{"compound": "alpha-cristobalite SiO2 (101) surface carrying 4.9 × 10¹⁴ single silanols/cm²", "system": "band of the O-H stretch of hydrogen-bonded OH bonded to Si (the higher in wavenumber of 2 such; one mode per cell) at the reacting site after the step O-H* + Mo(NMe2)4 → O-Mo(NMe2)3* + HNMe2, slab model with a cell area of 1.6 nm²", "method": "r²SCAN+rVV10", "remark": "not checked against measurements; the product may have lower forms", "infrared band strength per cell for out-of-plane polarisation [km/mol]": 14}